Simulation summary

baddeleyite-type HfO2, missing O atom neighboring a W dopant on a Hf site, at the O site with 4 Hf neighbors (average distance 2.20 Å), spin moment 2 μB in the +2 charge state and 1 μB in the +1 charge state, with the +2 charge state in a metastable structure
functional: DD-r²SCAN + one-dimensional multiphonon theory with HSE06 coupling
remark: other routes probably dominate; such values missed their lab check badly, and real capture can be far faster
σn (direct multiphonon, 300 K, q = +2): 6.6e-23 cm²

GaAs, missing Ga atom neighboring a Be dopant on a Ga site, total magnetic moment 2 μB for q = -2 and 1 μB for q = -3
functional: r²SCAN + one-dimensional multiphonon theory with HSE06 coupling
remark: the pair isn't bound at some charges; from an extrapolated curve; other routes probably dominate; such values missed their lab check badly, and real capture can be far faster
direct multiphonon hole capture cross-section at 300 K, charge state -3: 8.1e-21 cm²